Calculated properties

## (1 0 0)-oriented MoRu4Al3 surface in I4/mmm, tetragonal, 8.5 Å film
PBEsol results
N(E) within ~0.2 eV of E_F: 0.736 states/eV per atom

## (11-20)-oriented YAuSi surface in P-6m2, hexagonal, 6.4 Å film
r2SCAN results
N(E) within ~0.2 eV of E_F: 0.502 states/eV per atom

## Rh3Co4 in R-3m, (11-20) surface, 5.2 Å film
r²SCAN+rVV10 results
N(E) within ~0.2 eV of E_F: 0.779 states/eV per atom
spin polarization near the Fermi level: -61.01 %
maximum atom-resolved spin moment: 2.216 μB

## (0 0 1)-oriented NbMoSi surface in Pnma, orthorhombic, 8.0 Å film
r2SCAN results
N(E) within ~0.2 eV of E_F: 0.711 states/eV per atom

## (1 1 1)-oriented Sc6Al2O surface in Fm-3m, cubic, 10.1 Å film
PBEsol results
N(E) within ~0.2 eV of E_F: 1.210 states/eV per atom

## (1 0 0)-oriented MoAlSb surface in I4mm, tetragonal, 6.9 Å film
PBEsol results
N(E) within ~0.2 eV of E_F: 1.028 states/eV per atom

## (11-20)-oriented Nb10Ge7 surface in P-31m, trigonal, 7.8 Å film
r²SCAN+rVV10 results
N(E) within ~0.2 eV of E_F: 0.550 states/eV per atom

## (1 0 0)-oriented Ti2Ni2Sn surface in P4_2/mnm, tetragonal, 10.1 Å film
GAM results
N(E) within ~0.2 eV of E_F: 0.892 states/eV per atom

## (1 0 0)-oriented V5Ge surface in Cmmm, orthorhombic, 4.1 Å film
HSE06 results
N(E) within ~0.2 eV of E_F: 0.756 states/eV per atom

## Ni2PTe2 in P63/mmc, sheet, 1 layer
HSE06+D3(BJ) results
N(E) within ~0.2 eV of E_F: 0.368 states/eV per atom

## (0 0 1)-oriented YZr4N4 surface in I4/m, tetragonal, 9.1 Å film
r2SCAN results
N(E) within ~0.2 eV of E_F: 0.480 states/eV per atom

## (1 1 0)-oriented Mg4RhNi surface in P4/mmm, tetragonal, 11.0 Å film
HSE06 results
N(E) within ~0.2 eV of E_F: 0.341 states/eV per atom